Calculated properties

Formula  Space group  System  Method  Remark  Result
the reaction cyclo[C(CH2CH3)(SiH3)CHCHCHCH]* → (EtCp)* + SiH3* on Si-terminated IrSi(011) (axes b < a < c)  -  -  r2SCAN+rVV10//rev-vdW-DF2  the same calculation in rev-vdW-DF2 missed its lab check; a much lower path may exist; it probably has a faster way to split; further bonds break past the saddle  activation barrier relative to the adsorbed reactant 1.57 eV; transition-state energy referenced to the vapor-phase reactant -0.54 eV
product-side complex on the gas-phase ligand-exchange pathway from GaF3 + SiH2Cl2 to GaClF2 + SiH2ClF  -  multiplicity = 1  r2SCAN-D4//ωB97X-D3(BJ)  not checked against measurements  enthalpy minus the summed enthalpies of the isolated reactants, all at 298 K -132.4 kJ mol⁻¹
Al-terminated RuAl(100) with an adlayer of CH3O  -  cell cross-section 1.07 nm^2  optB88-vdW//rev-vdW-DF2  not checked against measurements; the surface itself rearranges; at best metastable in rev-vdW-DF2; a forced packing, past saturation; may be far too high, as forms that rebuild the surface were set aside  coverage-dependent average formation energy per adsorbate, θ = 14.0 nm⁻², relative to CH4, H2O and H2 in the gas phase 0.73 eV; coverage-dependent average formation energy per adsorbate, θ = 14.9 nm⁻², relative to CH4, H2O and H2 in the gas phase 0.98 eV
bare α-Al2O3(0001)  -  Cl atom (bonded to O of the surface) of reacted Cl2 (split into Cl (on O) and Cl (on Al)), coverage 0.73 per nm²  PBEsol ΔSCF on r2SCAN+rVV10 geometries  not checked against measurements; other products may be lower; less sure, as electrons probably drifted into a level that the hole pulls down  Cl 2p3/2 core-level shift (CLS) from Cl bonded to Cl in the free Cl2 molecule -2.78 eV
clean Ru(0001) surface  -  C atom (bonded to H and 2 C, and to Ru of the surface) of intact adsorbed acetylacetone (enol), adsorbed at an areal density of 0.99/nm²  PBEsol ΔSCF on r2SCAN+rVV10 geometries  not checked against measurements  core-level C 1s binding-energy shift (relative to C bonded to H and 2 C in gaseous Hacac, after adding the adsorbate-free surface's work function) -0.56 eV
AlTi  No. 123  S(i) diffusion, at the energy maximum along the 3D migration pathway, 3 Al and 3 Ti around S, host Al pushed off regular sites  DFT (r2SCAN)  run without spin, though r2SCAN would give the crystal moments  q_Bader(S) -1.96 e; QTAIM atomic basin volume of S 20.2 Å^3
an isolated pair of neutral Cr and Kr atoms  -  lowest electronic state found, relative to the separate atoms  scalar-relativistic ωB97M-V  not checked against measurements  pair potential V(r) at r = 0.6 Å 825.6 eV; pair potential V(r) at r = 0.7 Å 500.9 eV; pair potential V(r) at r = 0.8 Å 309.0 eV; pair potential V(r) at r = 0.9 Å 193.2 eV; pair potential V(r) at r = 1 Å 124.2 eV; pair potential V(r) at r = 1.1 Å 81.78 eV
In2RhLi  No. 225  -  DFT (r2SCAN)  not checked against measurements  spin-summed Fermi surface area 32.3 Å⁻²; Fermi velocity averaged over the Fermi surface 9.88 ×10⁵ m/s; N(EF) 0.350 states/(eV atom)
ZnO(10-10) (wurtzite, P6_3mc, bare surface)  -  ligand transfer O* + CCl4 → O-CCl3* + Cl*, which hands Cl to a top Zn atom (originally bonded to 3 O), 1.34 nm^2 surface supercell  r2SCAN+rVV10  not checked against measurements  activation energy from the adsorbed state 0.80 eV; transition state energy with respect to the separated reactants -0.02 eV; max_(i<j) (Ej − Ei) along the reaction path 0.80 eV
gaseous iPrNH2  -  name: isopropylamine  ωB97X-D3(BJ)  -  zero-point energy 3.306 eV
the reaction chain-C6* → 2 CCC* on Si-terminated MnP-type RhSi(011) (axes b < a < c)  -  chain-C6: a chain of bare carbon atoms  rev-vdW-DF2  this method missed its lab check  activation barrier relative to the adsorbed reactant 1.25 eV
Zn/Mo co-doped rocksalt AlN with 6.25% Zn and 2.08% Mo on the cation sites  -  zero pressure, one Al44Zn3MoN48 SQS  r2SCAN+rVV10  -  average Bader charge per Al atom 2.54 e; average Bader charge per Zn atom 1.22 e; average Bader charge per Mo atom 2.39 e; average Bader charge per N atom -2.46 e
an adatom of Au on free-standing monolayer 1T-ZrSe2  -  -  hybrid DFT (HSE06)  not checked against measurements  formation energy of the neutral defect relative to bulk fcc Au 1.64 eV
interstitial H near the interface of SiO2 on the polar faces of 4H-SiC  -  4.6 Å into the 4H-SiC from interface 1, the Si face, (0001), of 4H-SiC against SiO2, bonded to 1 C + 1 Si at charge +1, bonded to 3 Si at charge -1  DFT (r2SCAN)  one site in one model; shallow levels aren't counted; its depth differs with its charge  equilibrium charge state for EF = E_VBM of 4H-SiC 1 e; defect charge state with the Fermi level at the conduction band edge of 4H-SiC -1 e
a-InGaZnO4 obtained at a quenching rate of 270 K ps⁻¹  -  Zn atom (bonded to 3 O and 1 H; to 4 O without the defect; 1.72 Å from the defect) at an O vacancy holding one H (charge -1; as H on metal; the missing O was bonded to 2 In and 2 Zn; nearest metals Zn at 1.7 Å, Zn at 1.9 Å, In at 2.7 Å, In at 2.7 Å and Ga at 3.2 Å)  LAK on r2SCAN geometries  such values missed their lab check; a learned potential made the glass; metals trap two of the electrons, and in HSE06 such forms are almost never as stable as charge +1; includes a lasting rearrangement of the glass  ⁶⁷Zn C_Q 28.8 MHz
gaseous NH2Br  -  name: bromoamine  ωB97M-V//ωB97X-D3(BJ)  -  Br 4p weight in the hole orbital created by vertical ionization 59 %; N 2p weight in the hole orbital created by vertical ionization 35 %; N 2s weight in the hole orbital created by vertical ionization 4 %; RMS radius of the orbital vacated by vertical ionization 1.5 Å
C11b WSi2 grain boundary (asymmetric, 60°, planes (-9 3 4)/(-5 -1 20))  -  -  r2SCAN + Landauer transport  this method missed its lab check on pure metals' clean boundaries; a form of nearly equal energy has another resistance; sensitive to the cell, as the crystal has few channels  specific resistance 15.3 fΩ m²; average reflection probability R for electrons incident from the (-9 3 4) grain 66.7 %; average reflection probability R for electrons incident from the (-5 -1 20) grain 71.3 %; Landauer conductance per unit area 0.04508 ×10¹⁵ S/m²
zinc-blende GaAs  No. 216  O(i), charge 0, C1 symmetry, atom: the defect's O, with 1 As and 1 Ga as neighbours  DFT (r2SCAN)  -  on-site IFC along the stiffest principal axis (rest of the lattice fixed) 38.1 eV/Å²; on-site force constant along the intermediate principal axis (all other atoms fixed) 6.92 eV/Å²; on-site force constant along the softest direction (all other atoms fixed) 0.45 eV/Å²
bond-breaking step that turns adsorbed CH3N(CH3)CCH2 into adsorbed CH3N(CH3)CCH plus hydrogen adatom on Al/Ni-terminated NiAl(110)  -  -  harmonic transition-state theory on RPBE//rev-vdW-DF2  -  log10 kf(200 °C) in s⁻¹ 8.5; log10 kf(300 °C) in s⁻¹ 9.6; log10 kf(400 °C) in s⁻¹ 10.4; log10 of the reverse rate constant in s⁻¹ at 300 °C, per site at unit coverages 6.2
α-quartz SiO2(0001) with 9.7 geminal silanols per nm²  -  ordered monolayer of the silanetriol C12H12O3Si (O-H* + R-Si(OH)3 → O-Si(OH)2R* + H2O, R = biphenyl-4-yl), 3.25 molecules per nm², 2 per cell  rev-vdW-DF2  this kind of calculation missed its lab check; such tilts were far too large; the silanes aren't cross-linked  average tail tilt angle from the surface normal 38.5 deg
step Mo(CH2CHCH2)* + O* ⟶ CH2CH(CH2)O* + Mo* on the Mo(321) slab  -  -  harmonic transition-state theory on optB88-vdW//rev-vdW-DF2  the same calculation in rev-vdW-DF2 missed its lab check on barriers; the saddle is only one stage's, and another may be higher; DFT didn't follow the whole path  log10(kf/s⁻¹) at 200 °C, per site at unit coverages -14.4; log10(kf/s⁻¹) at 300 °C, per site at unit coverages -9.6; log10(kf/s⁻¹) at 400 °C, per site at unit coverages -6.2; log10 of the reverse rate constant in s⁻¹ at 300 °C, per site at unit coverages 5.1
InGaZnO4 in the R3m structure with 25% Sb occupancy of the In positions (dopant density 3.1×10²¹ cm⁻³)  -  crystalline, Ga and Zn in distinct layers, ordered neutral dopants, lattice constants fixed at pristine r2SCAN values, SOC neglected  TASK on r2SCAN geometries  not checked against measurements  calculated mean energy of the Sb s level in the gap (above the valence band edge) 1.74 eV; calculated bottom of the Sb s level in the gap (above the valence band edge) 1.03 eV; calculated top of the Sb s level in the gap (above the valence band edge) 1.98 eV; filling of the Sb s level in the gap 100 %; share on Sb of the Sb s level in the gap 33 %
gas-phase reaction Hf(CH3O)3Cp + SiH3OH → Hf(OSiH3)(CH3O)3 + CpH  -  second reactant: a molecular model of a lone silanol, in its smallest model; surface modeled: silica  transition-state theory with Eckart tunneling on r2SCAN-D4//ωB97X-D3(BJ)  not checked against measurements  log10 k at 100 °C (high-pressure limit, k in cm³ molecule⁻¹ s⁻¹) -18.7; log10 k at 200 °C (high-pressure limit, k in cm³ molecule⁻¹ s⁻¹) -18.1; log10 k at 300 °C (high-pressure limit, k in cm³ molecule⁻¹ s⁻¹) -17.6; log10 k at 400 °C (high-pressure limit, k in cm³ molecule⁻¹ s⁻¹) -17.2
a free-standing (001) film of 8 cation layers cut from polar orthorhombic (Pca21) HfO2  -  polar axis c, with 1 × (F⁻ added on the positive face and O replaced by F on the negative face) per 26 Å² cell  r2SCAN+rVV10  not checked against measurements  average M–F_2c bond length on the positive polar face 2.24 Å; ⟨q_Bader⟩ of F_2c at the positive polar surface -0.78 e; average M–O_2c bond length on the positive polar face 2.01 Å; ⟨q_Bader⟩ of O_2c at the positive polar surface -1.29 e; average M–O_3c bond length on the positive polar face 2.16 Å; ⟨q_Bader⟩ of O_3c at the positive polar surface -1.25 e
a free-standing (110) film of 2 cation layers cut from tetragonal (P42/nmc) Hf0.5Zr0.5O2  -  indexed on a 3.6 × 3.6 × 5.2 Å cell, Hf and Zr in alternate planes, with 2 H2O taken up on each face per 26 Å² cell  r2SCAN+rVV10  not checked against measurements  effective co-ordination number of cation layer 1, counting inwards from each face and averaging the two 7.0
an isolated pair of neutral Fe and Ni atoms  -  lowest electronic state found, spin-unrestricted  scalar-relativistic MP2  unlike r2SCAN's  net number of unpaired spins at a separation of 1.3 Å 2; net number of unpaired spins at a separation of 2 Å 6
PH/Mo3Si(110) (Si-terminated)  -  -  optB88-vdW//rev-vdW-DF2  the same calculation in rev-vdW-DF2 missed its lab check  ΔE_form (ref. PH3(g) and H2(g)) -1.27 eV
surface reaction CH2(ads) + O(ads) → CH(ads) + OH(ads) on Ir(211)  -  -  r2SCAN+rVV10//rev-vdW-DF2  the same calculation in rev-vdW-DF2 missed its lab check  reaction barrier referenced to the separately adsorbed reactants 1.68 eV
acetic acid adsorbed on Si0.5Ge0.5(100), with OH on each dimer's Si and H on its Ge, on alternate sides of the row  -  coverage 0.82 per nm², reacted: 1 of its O on 1 Si, 1 of its C on 1 Ge, inserted into a surface bond, and in the surface 1 Ge-Si bond opened  rev-vdW-DF2//r2SCAN+rVV10  not checked against measurements; one random arrangement of the alloy; other products may be lower  E_ads for reactive adsorption from the gas phase (negative if exothermic) -0.90 eV
single Co atom on freestanding h-BN monolayer with a 21.8° tilt grain boundary of pentagon-heptagon (5-7) pairs containing N-N bonds  -  -  HSE06+rVV10 on r2SCAN+rVV10 geometries  not checked against measurements; the highest hop lies on one face, not in the crossing  crossing barrier from the upper face to the lower face, with the landed adatom as initial state 1.43 eV; Ea for penetration of the sheet from below, from the landing site 1.98 eV
Al2Cu  No. 140  off-center S on the Al site  DFT (r2SCAN)  -  relaxation volume in a 192-site supercell 7.0 Å^3; nearest defect atom–Al distance 2.37 Å; S defect-atom offset from the site center, Δr 1.12 Å
single sulfur atom substituted into the copper lattice 2.5 Å beneath the (110) face  -  -  BEEF-vdW on rescaled rev-vdW-DF2 geometries  the same calculation in rev-vdW-DF2 missed its lab check on pure metals  energy to replace one copper atom with sulfur, using gaseous H2S minus H2 as the source and solid copper as the sink 0.71 eV; segregation energy relative to the equivalent site 3.7 Å below the surface (negative if this site is favored) -0.05 eV